{"formula": "HfZrO4 (HZO)", "sg": "Pc", "case": "Y–F defect pair (YHf–FO), polar orthorhombic phase, Hf and Zr in alternate (001) planes, charge -1, spin 1/2, on the O site with 1 Hf and 2 Zr at a mean 2.11 Å, about C1 symmetry, nucleus: Zr with 6 O at 2.11 to 2.39 Å and 1 F at 2.18 Å, with the most spin", "xc": "PBEsol on HSE06 geometries", "remark": "hardly checked against measurements for such a metal; this charge is never the stable one; much of the isotropic part may be the PAW potential's error; the isotropic part is numerically unsure by about 3 MHz; the orbital term is left out, and may be large; the isotropic part lacks core polarization", "isotropic ⁹¹Zr hyperfine coupling a [MHz]": 47.3}